First-principles data

compound	symmetry	system	method	result
Mn<sub>2</sub>CoInC	P4/mmm	-	r2SCAN meta-GGA	NN Co–C separation 1.94 Å; NN Mn–C separation 2.03 Å; NN Mn–In separation 2.81 Å
BaPb<sub>2</sub>CdBr<sub>8</sub>	P2/m	-	r²SCAN+rVV10	⟨q<sub>Bader</sub>⟩(Ba) 1.58 e; ⟨q<sub>Bader</sub>⟩(Pb) 1.23 e; ⟨q<sub>Bader</sub>⟩(Cd) 1.11 e; ⟨q<sub>Bader</sub>⟩(Br) -0.64 e
MnAg<sub>2</sub>Au<sub>9</sub>	P4/mmm	-	r2SCAN meta-GGA	absolute local spin moment on Mn including SOC 4.37 μ_B
W<sub>2</sub>CoPt	I4/mmm	-	r2SCAN meta-GGA	DOS at E<sub>F</sub> 0.58 per eV per atom
Sc<sub>3</sub>HfIr<sub>2</sub>	Pmc2<sub>1</sub>	-	r2SCAN meta-GGA	stiffness coefficient c<sub>44</sub> 10.8 GPa; stiffness coefficient c<sub>55</sub> 40.8 GPa; stiffness coefficient c<sub>66</sub> 28.5 GPa
HgIn<sub>2</sub>PaBr<sub>6</sub>	C2	-	r²SCAN+rVV10 shifted to the HSE06 gap	refractive index n<sub>a</sub> at 589 nm 0.37; n(589 nm, E ⊥ ab) 2.36; real part of the refractive index for E ∥ b at 589 nm 2.43
Np<sub>2</sub>N	P-3m1	-	r2SCAN meta-GGA	interband ε<sub>2</sub> at 0.5 eV 64; interband ε<sub>2</sub> at 0.75 eV 52; interband ε<sub>2</sub> at 1 eV 38; interband ε<sub>2</sub> at 1.25 eV 23; interband ε<sub>2</sub> at 1.5 eV 22; interband ε<sub>2</sub> at 2 eV 22
C18H24CdN10O6	P-1	-	r²SCAN+rVV10	stiffness coefficient c<sub>24</sub> -1.8 GPa; stiffness coefficient c<sub>25</sub> -0.2 GPa; stiffness coefficient c<sub>26</sub> 3.1 GPa; stiffness coefficient c<sub>34</sub> -0.6 GPa; stiffness coefficient c<sub>35</sub> 2.8 GPa; stiffness coefficient c<sub>36</sub> 4.5 GPa
Nb4Ru5Al	P4/mmm	99Ru Mössbauer spectrum	r2SCAN meta-GGA	average isomer shift relative to Ru metal -0.06 mm/s
NaLiCeSe3	P21/m	-	r²SCAN+rVV10	magnitude of e²qQ/h at the Li site 0.040 MHz; highest ν<sub>NQR</sub>(Li) 0.020 MHz; electric field gradient V<sub>zz</sub> at Ce 5.32 ×10²¹ V/m²; η<sub>Q</sub>(Ce) 0.03
IrTe<sub>2</sub>	C2/m	-	r2SCAN meta-GGA	per-atom electron population of the occupied Ir(5d) states 8.0; E<sub>F</sub>-referenced center of mass of the occupied Ir 5d partial DOS -3.36 eV; per-atom electron population of the occupied Te(5s) states 1.8; E<sub>F</sub>-referenced center of mass of the occupied Te 5s partial DOS -12.27 eV; per-atom electron population of the occupied Te(5p) states 4.0; E<sub>F</sub>-referenced center of mass of the occupied Te 5p partial DOS -4.18 eV
perovskite-type SmRh<sub>3</sub>B	-	-	r2SCAN meta-GGA	enthalpy of formation -0.8 eV per atom
Na<sub>6</sub>ZnBr<sub>6</sub>Cl<sub>2</sub>	Fm-3m	-	HSE06 hybrid DFT	theoretical E<sub>g</sub> 4.8 eV
RhSb	P6<sub>3</sub>/mmc	-	r2SCAN meta-GGA	ħω_p (intraband, unscreened) 6.36 eV; minimum Drude plasma frequency over polarization directions 5.46 eV; lowest plasmon frequency 17.50 eV; localized surface plasmon resonance quality factor −ε<sub>1</sub>/ε<sub>2</sub> at 633 nm 0.36; total solar absorptance of an opaque surface 39 %; VLT (10 nm film) 36 %
K<sub>4</sub>ScPa<sub>3</sub>Te<sub>8</sub>	R-3m	-	r²SCAN+rVV10	absolute local spin moment on Sc including SOC 0.18 μ_B; absolute local spin moment on Pa including SOC 1.34 μ_B
TiZrSc$_2$P$_4$	P2/m	-	r2SCAN meta-GGA	⟨q<sub>Bader</sub>⟩(Sc) 1.66 e; ⟨q<sub>Bader</sub>⟩(Zr) 1.81 e; ⟨q<sub>Bader</sub>⟩(Ti) 1.59 e; ⟨q<sub>Bader</sub>⟩(P) -1.68 e